Simulation summary

ligand-exchange channel of the gas-phase AlCl3 + SiH3N(CH3)2 reaction leading to Al(N(CH3)2)Cl2 + SiH3Cl / r2SCAN-D4//ωB97X-D3(BJ) (remark: not checked against measurements) / heat of reaction ΔH at 298 K: 9.9 kJ mol⁻¹
gaseous Zr(OiPr)4, name: tetraisopropoxozirconium / ωB97M-V//ωB97X-D3(BJ) (remark: the ion is at best metastable) / Zr(4d) character of the attached electron's orbital at the anion's equilibrium geometry: 62 % / Zr(5s) character of the attached electron's orbital at the anion's equilibrium geometry: 28 % / O(2p) character of the attached electron's orbital at the anion's equilibrium geometry: 5 % / RMS radius of the excess-electron orbital in the relaxed anion: 1.9 angstrom
polar o-ZrO2 with 18.8% of the cations replaced by Sb and 4.69% of the O sites left vacant as compensation, zero stress, single Zr26Sb6O61 SQS, single domain, axis 1 ∥ long axis, axis 3 ∥ P (fluorite reference) / DFT (r2SCAN) (remark: not checked against measurements) / elastic constant C44: 72 GPa / elastic constant C55: 49 GPa / elastic constant C66: 86 GPa
C (Fd-3m, No. 227), Nb_C, defect charge +1, Nb in a relaxed off-site position, scattering by free carriers excluded, 1e20 defects per cm³, at 300 K within the RTA / PBEsol (partly with r2SCAN force constants) + T-matrix and Boltzmann transport (remark: the same calculation in r2SCAN missed its lab check on dopants that give free carriers; from a small supercell, whose images affect the defect strongly) / vibrational frequency below which modes carry 50% of the phonon heat flux: 6.1 THz / phonon mean-free-path threshold below which 50% of heat conduction occurs: 190 nm
pristine Ru(0001), reaction Ru(tmm)(CO)3 → Ru(tmm)(CO)2* + CO* (Ru(tmm)(CO)3 = tricarbonyl(trimethylenemethane)ruthenium) at a full inhibitor layer of 1-hexyne (bound by BuCCH → C6H9* + ½ H2; 6.3 per nm²), less one molecule per cell,, at a gas pressure of 10 Pa, in a 1.57 nm² simulation cell / transition-state theory on r2SCAN+rVV10 (remark: not checked against measurements; from a constrained structure, not a true saddle; other bonds change too; the final products' energy is unknown; the top may be a constrained point on the way into the layer; with estimated vibrations) / log₁₀ of the net reaction rate per surface site (s⁻¹) at 150 °C, side reactions ignored: -36.0 / log₁₀ of the net reaction rate per surface site (s⁻¹) at 250 °C, side reactions ignored: -29.3 / log₁₀ of the net reaction rate per surface site (s⁻¹) at 350 °C, side reactions ignored: -24.8
W at the coincidence interface of Rh(111) with Ti-terminated TiN(111), one solute atom per 1.00 nm², matched at 16:13 surface cells, rotated by 13.9°, TiN strained by -0.4% and -0.4% / DFT-PBEsol (remark: the same calculation in r2SCAN missed its lab check; an idealized interface, with no sites tried inside the TiN; the conductor would break within itself first) / change in Griffith work of interfacial separation per solute atom (Rice-Wang, negative if embrittling), solute on the TiN fracture surface: 3.96 eV
4H-SiC (P63mc) with Te on 2.78% of the C sites (1.3×10²¹ cm⁻³), periodic array of neutral dopants, site beside 4 Si (hexagonal), at the undoped r2SCAN lattice, lowest competing form, moved to the site beside 4 Si (quasi-cubic), site symmetry m / DFT (r2SCAN) (remark: not checked against measurements) / energy relative to the preferred form with site symmetry m: 0.21 eV / avg. NN bond length at the Te atom: 2.376 angstrom / shortest bond length around Te: 2.338 angstrom / largest first-shell Te–neighbor separation: 2.476 angstrom / magnitude of the Te off-centring from the lattice site: 0.14 angstrom
anatase TiO2(101) after O-to-Cl exchange of 1.7 O atoms/nm² (2 Cl per O removed), starting from the clean surface, 1.16 nm² slab cell / RPBE//r2SCAN+rVV10 / change in vacuum level on surface modification, aligned to the potential in the slab interior: 0.83 eV
extra O atom at an interstitial site near the amorphous Al2O3/amorphous InGa3Zn2O8 interface, on the a-Al2O3 side, 2.9 Å from interface 2, bonds to Al: 4 at charge +2, 3 at charge -2 / TASK (remark: one site in one model; a metastable level in HSE06; the same calculation in HSE06 missed its lab check) / E(-1/-2) − E_V, with E_V of amorphous InGa3Zn2O8: 1.09 eV
layer of F adatoms on the (110) surface of RhAl with mixed Al-Rh termination, slab cell with a surface area of 1.01 nm² / rev-vdW-DF2 (remark: the surface itself rearranges) / WF at 9.9 per nm²: 6.37 eV / adsorbate Bader charge, averaged over the adlayer, at 9.9 adsorbates/nm²: -0.87 e
reaction NbCp(CO)3* → Nb(CO)3* + (Cp)* on Si-terminated NbSi2(10-12) / rev-vdW-DF2 (remark: this method missed its lab check; the surface itself rearranges; the saddle has no imaginary mode on a rigid slab; the barrier may be too low, as DFT didn't follow the whole path; the barrier may be far too high, as the path may not begin at the reactant's lowest pose; DFT didn't follow the whole path) / energy barrier for the surface reaction from the adsorbed initial state: 1.61 eV
amorphous HfO2 surface with an OH density of 6.7 nm⁻², (cyclopentadienyl)tris(dimethylamido)hafnium adsorbed on a full inhibitor layer of methanesulfonic acid (bound by MeSO3H + OH* → CH3SO3* + H2O; 4.2 per nm²), in-plane cell area 1.19 nm² / transition-state theory on ωB97M-V//r2SCAN+rVV10 (remark: not checked against measurements; one patch of a glass that a learned potential made; with estimated vibrations) / Arrhenius desorption activation energy of the intact molecule at 250 °C: 0.77 eV / log10 of the rate coefficient for molecular desorption in s⁻¹ at 150 °C: 9.9 / log10 of the rate coefficient for molecular desorption in s⁻¹ at 250 °C: 11.6 / log10 of the rate coefficient for molecular desorption in s⁻¹ at 350 °C: 12.8
a shorted capacitor of polar (Pca21) Hf0.5Zr0.5O2 (001) between VO2-ended SrVO3(001) electrodes, 8 cation planes thick, ordered alloy, cubic perovskite SrVO3 strained to fit the film, abrupt single-domain model, polarization counted from cubic fluorite / PBEsol on r2SCAN+rVV10 geometries (remark: the same calculation in HSE06 missed its lab check; the electrode is strained by up to 6.8%; an electrode reconstructed; sensitive to spin) / electron barrier height for polarization directed away from the interface: 2.32 eV / electron Schottky barrier height with polarization pointing toward the interface: 2.39 eV / hole SBH at the interface on the tail side of the polarization vector: 1.72 eV / hole Schottky barrier height with polarization pointing toward the interface: 1.66 eV
Al adatom on Al/Ta-terminated D022 Al3Ta(112), unreconstructed / DFT (r2SCAN) (remark: this method missed its lab check on pure metals' adatoms; uses lower magnetic states in which it wasn't relaxed) / migration energy along [11-1]: 0.16 eV / ΔE_f + ΔE_m for diffusive transport along [11-1], stoichiometric crystal at 300 °C: 0.83 eV / hopping barrier across [11-1]: 0.44 eV / ΔE_f + ΔE_m for diffusive transport perpendicular to [11-1], stoichiometric crystal at 300 °C: 1.11 eV
Rh_2 on single-layer WS2, minimum-energy configuration found, non-reacted with the surface / r2SCAN+rVV10 (remark: this method missed its lab check) / energy released per atom when isolated adatoms aggregate into the cluster (positive if exothermic): 0.35 eV / detachment energy of one atom to an isolated adatom: 0.69 eV / E/atom above the bulk metal: 2.77 eV / E_b/n relative to isolated gas-phase atoms (positive = bound): 3.02 eV
TiN (100), bare, reaction Ru(EtCp)2 → C14H17Ru* + H* (by C-H scission, on the surface's metal atoms; Ru(EtCp)2 = bis(ethylcyclopentadienyl)ruthenium) at a full inhibitor layer of methanethiol (bound by MeSH → CH3S* + ½ H2; 6.2 per nm²), less one molecule per cell,, in-plane cell area 1.78 nm² / optB88-vdW//r2SCAN+rVV10 (remark: not checked against measurements; a higher saddle may lie on the way) / transition-state energy relative to the separated reactants: 1.85 eV / activation energy E_a referenced to the adsorbed state: 2.69 eV / inhibitor-induced shift in transition-state energy (inhibited minus uninhibited surface, each at its best site): 1.64 eV